DFT results

6H-SiC (P63mc) was studied in PBEsol, where its mean electron mass equals 0.49 electron masses. In the lab, SiC (P63mc) shows an electron mass of 0.69 m_e (6H).

Mg5SnS4Te2 (P3m1) (on the lattice of Mg5ZnS4Te2) was studied in CAM-B3LYP, where its computed smallest direct gap equals 4.756 eV.

Within HSE06, 6H-ZnS is found to have a computed smallest direct gap of 3.337 eV and a hole mass (harmonic mean over directions) of 0.435 m_e. Experimentally, it has a band gap of 3.84 eV (6H). Experimentally, ZnS (wurtzite, P63mc) has a hole mass of 0.6 m_e.

Sr2ZnF6 (I4/mmm) was studied in HSE06, where its computed smallest direct gap equals 8.091 eV.

MnFe2Co (I4/mmm) was studied in LDA (remark: doubtful: the run may have ended in a false, metastable or unconverged electronic or spin state), where its net moment equals 0.00 μB per atom.

Within LDA, PtSiGe (I-4) is found to have a density of states within about 0.4 eV of the Fermi level of 0.345 states/eV per atom.

Within optB88-vdW, Ag5Li3 (P4/mmm) (-0.5% biaxial strain in the (110) plane) is found to have a volume of 17.5 Å³ per atom.

Within r²SCAN+D3(BJ)-ATM, C10H8N2S (P-1) (at 1.5 GPa) is found to have a hole mass (harmonic mean over directions) of 2.874 m_e.

Within r²SCAN+rVV10, TiPt2Al5 (I4/mmm) is found to have a computed band gap of 0.00 eV.

Within MS-B86bl, In3Al2B3P8 (P222) (+2% biaxial strain in the (010) plane, other dimensions held) is found to have a hole mass (harmonic mean over directions) of 0.268 m_e, an energy relative to the unstrained cell of 9.738 meV/atom and a mean in-plane stress, positive in tension of 4.109 GPa.

Within HSE06, GdSn (Pm-3m) is found to have a net moment of 3.75 μB per atom.

Within r²SCAN, MgMn2Hg2Te5 (Imm2) (on the lattice of MgCd2Hg2Te5) is found to have a mean electron mass of 0.07 electron masses.